First-principles data

rhombohedral phosphorus, biaxial ε<sub>∥</sub> = -1%, (0001) plane
functional: DFT (LDA)
reflectance at 589 nm: 62.22 %
refractive index at 589 nm: 4.624
extinction coefficient at 589 nm: 4.162
refractive index at 193 nm: 1.010
extinction coefficient at 193 nm: 3.154
lab value: unstrained P (cubic): refractive index 2.12 (at 589 nm)